Calculated properties

Crystal  Space group  System  Functional  Remark  Energy of solution ΔE_sol (ZPE not included) [eV]  Solution energy including r2SCAN zero-point energy [eV]
ZrN  Fm-3m  F trapped at a vacancy of N, F adjacent to 6 Zr, relative to the defect-free crystal and gas-phase F2, pure N as reservoir for the removed N  RPBE on rescaled r2SCAN geometries  not checked against measurements  0.05  0.07